DFT results

ordered Cd0.5Zn0.5Te in R3m, neutral tellurium-site vacancy (site 5 of 8), 48-atom cell, from the pure elements by HSE06 hybrid DFT (remark: doubtful: it includes the strain energy of another functional's geometry) → formation enthalpy 2.41 eV
ZnPb3STe3 in Amm2, (110) face, 10.3 Å film by HSEsol → calculated band gap E_g 1.57 eV
BiLi9Sb2 in Immm, (001) face, 6.9 Å film by HSE06 hybrid DFT → calculated E_g (direct) 0.935 eV
Hf3InN in Cmcm, Si substituting for In, 1 in 6 by DFT (PBEsol) → substitution energy -1.05 eV
Y8Ca in I4/mmm by HSE06 hybrid DFT → calculated band gap E_g 0.00 eV
In2Hf4BN in P-3m1 by HISS → calculated band gap E_g 0.00 eV
ordered Sn0.5Ge0.5Bi2Te4, lead substitutional on bismuth (site 2 of 2) in a sheet, 1 in 8 by r2SCAN+rVV10 (remark: doubtful) → substitution energy 0.07 eV
BaLi2SiSSe3 in Cm, bromine substitutional on selenium (site 1 of 2), 1 in 12 by r2SCAN meta-GGA → net spin magnetic moment per cell 1 μB, largest local spin magnetic moment μ_spin 0.273 μB
MnSr2S2F2 in P-4m2, neutral manganese antisite on the strontium site, 28-atom cell, from the pure elements by r2SCAN meta-GGA (remark: doubtful: it includes the strain energy of another functional's geometry) → formation enthalpy 3.98 eV
IrSrO4 in C2/c, (001) face, 5.1 Å film by DFT (PBEsol) → calculated band gap E_g 0.00 eV
HgAlBSnO6 in R3 by DFT (PBEsol) (remark: doubtful: the cell and its end members may not have kept one structure) → ΔH_mix relative to HgB2SnO6 (R-3) and HgAl2SnO6 (R-3) 156.7 meV atom⁻¹
ZnCd2S3 in Pmn21, (100) face, 8.0 Å film by GAM → conduction band minimum below the vacuum level 3.97 eV
Bi2SrLi4 in R-3m, (11-20) face, 7.2 Å film by HSE06 hybrid DFT → γ_surf 0.65 J m-2
ilmenite-type TiZnO3 in R-3, arsenic substitutional on zinc, 1 in 8 by r2SCAN meta-GGA → calculated largest energy gap near the Fermi level 2.184 eV, calculated occupied-unoccupied gap 0.000 eV; vs expt.: undoped TiZnO3 (R-3): band gap 3.1 eV
Al2Pd in Pnma by r2SCAN+D3(BJ) → N(E) within ~0.4 eV of E_F 0.206 states/eV per atom
PtMg4Si2 in R-3m, (11-20) face, 6.6 Å film by HSE06 hybrid DFT → calculated band gap E_g 0.00 eV
CoIr in I41/amd, (001) face, 9.3 Å film by rVV10 (remark: doubtful) → work function φ 5.51 eV
RhNb14Ta in P4/mmm by DFT (PBEsol) → N(E) within ~0.4 eV of E_F 1.119 states/eV per atom
InNb5 in P4/mmm, neutral niobium-site vacancy (next to 14 Nb), 24-atom cell by HSE06 hybrid DFT → N(E) within ~0.4 eV of E_F 0.726 states/eV per atom
PbPtAsO6 in P312, neutral arsenic self-interstitial, 27-atom cell by DFT (PBEsol) → N(E) within ~0.4 eV of E_F 0.011 states/eV per atom
Pb3SeTe2 in C2/c, (010) surface, 20.2 Å film by r2SCAN meta-GGA → calculated E_g (direct) 0.787 eV
NaO in Immm, (010) face, 4.8 Å film by TASK → VBM depth below vacuum 3.27 eV
CaBa5 in Amm2, (010) face, 8.5 Å film by r2SCAN meta-GGA (remark: doubtful: the cells may differ in a second way, such as a distortion that only some of them made, so their differences needn't come from the stated change) → work function φ 2.35 eV
Pd2CuSn4 in R-3m, (10-11) surface, 11.0 Å film by r2SCAN meta-GGA → ⟨d_NN⟩ 2.655 Å, z_max − z_min of the slab's atomic positions 9.378 Å, shortest interatomic distance 2.606 Å
Cs2CuMnCl6 in I4/mmm by OFR2 → largest local spin magnetic moment μ_spin 4.078 μB
Co4LaCaP4 in P4/mmm, (101) face, 3.5 Å film by vdW-DF-C09 → calculated band gap E_g 0.00 eV
Te6As3P5 in Pm by HSE06+D3(BJ) (remark: doubtful: it includes the strain energy of another functional's geometry) → ΔH_mix relative to Te3As4 (R-3m) and Te3P4 (R-3m) -3.506 meV atom⁻¹
VTiO4 in Pca21 by r2SCAN meta-GGA (remark: doubtful: the cell's symmetry or starting geometry may have kept it from a lower structure) → formation energy per atom -2.95 eV atom⁻¹
AgPrSb2 in P4/nmm, (100) face, 4.3 Å film by DFT (PBEsol) (remark: doubtful) → N(E) within ~0.2 eV of E_F 1.930 states/eV per atom
Ni9Co3Fe4 in R-3m by PET-OMat-S (machine-learned potential) → isotropic shear modulus μ (Hill approximation) 95.22 GPa, E_Hill 240.8 GPa, elastic modulus C11 329.8 GPa, elastic modulus C12 108.6 GPa, elastic modulus C13 75.65 GPa, elastic modulus C33 354.8 GPa
Rh2YAs2 in P4/nmm, (100) face, 4.2 Å film by r2SCAN+SOC → N(E) within ~0.2 eV of E_F 0.761 states/eV per atom
Si5CGe4 in I-4 by WC (remark: doubtful: it includes the strain energy of another functional's geometry) → formation energy per atom 0.08 eV atom⁻¹